DFT results

Task: estimate the PBEsol result for Si3CGe2 (P3m1) (-1.5% (0001) biaxial strain).
Answer: DOS within ~0.2 eV of EF 0.175 states/eV per atom, E(ε) − E(0) 4.986 meV atom⁻¹ and mean in-plane stress σ∥ (positive = tensile) -2.845 GPa